Calculated properties

LAK + a Boltzmann-Landauer line model gives a polycrystalline fcc Ag interconnect line with 1 nm of nonconducting liner (trench twice as deep as wide, 295 K, diffuse walls, grain length three times the conductor's width) (remark: not checked against measurements; some of the line model's inputs missed their lab checks; the grain boundaries' resistance may not be converged; the grain boundaries' resistance may depend on the cell) a normalized line resistance R/L for a 12 nm trench width of 384 Ω/μm.